Calculated properties

Q: What does PBE give for cubic palladium diselenide?
A: The density of states within about 0.4 eV of the Fermi level is 0.592 states/eV per atom.

Task: estimate the PBE result for LiYAlSi2 (space group Imm2).
Answer: density of states within about 0.4 eV of the Fermi level 0.471 states/eV per atom

Task: estimate the PBEsol result for Bi substituting for Sb in Au₅Sb (space group R32) (1 in 4).
Answer: density of states within about 0.4 eV of the Fermi level 0.287 states/eV per atom

Task: estimate the PBEsol result for B2 TiRu (space group Pm-3m).
Answer: density of states within about 0.4 eV of the Fermi level 0.292 states/eV per atom, Drude plasma energy (mean over directions) 4.985 eV and resistivity times mean free path, ρλ (mean over directions) 14.45 10⁻¹⁶ Ω m²

Task: estimate the r2SCAN result for L10 PdPt (remark: doubtful).
Answer: density of states within about 0.4 eV of the Fermi level 1.471 states/eV per atom

Task: estimate the PBE result for GaAlNAs (space group P3m1).
Answer: density of states within about 0.4 eV of the Fermi level 0.115 states/eV per atom

Task: estimate the r2SCAN result for a neutral vacancy on the W sublattice in CrMoN₄W₂ (space group P3̄m1) (32-atom cell).
Answer: density of states within about 0.4 eV of the Fermi level 0.384 states/eV per atom, spin polarisation near the Fermi level 10.33 %, net spin moment of the cell 7.624 μB and largest spin moment on one atom 2.720 μB

Q: What does r2SCAN give for Cl substituting for S (4-fold site) in In₂O₃S₃V₂ (space group C2) (11.1% Cl)?
A: The density of states within about 0.4 eV of the Fermi level is 0.207 states/eV per atom, the spin polarisation near the Fermi level is 72.21 %, the net spin moment of the cell is 12.49 μB and the largest spin moment on one atom is 1.511 μB.

Task: estimate the PBEsol result for a neutral vacancy on the Zr sublattice (site 1 of 3) in AlC₄SiZr₆ (space group P6̄m2) (36-atom cell).
Answer: density of states within about 0.4 eV of the Fermi level 0.329 states/eV per atom

Task: estimate the PBE+U result for V2MnGaO6 (space group R3).
Answer: density of states within about 0.4 eV of the Fermi level 0.260 states/eV per atom, spin polarisation near the Fermi level 100 % and largest spin moment on one atom 4.232 μB

Q: What does optB86b-vdW give for neutral Au on the In site in Au₂Ga₂In (space group P6₃/mmc) (30-atom cell)?
A: The density of states within about 0.4 eV of the Fermi level is 0.356 states/eV per atom.

Q: What does PW91 give for TaSi₂ (tantalum disilicide) (space group P3₁12)?
A: The density of states within about 0.4 eV of the Fermi level is 0.305 states/eV per atom.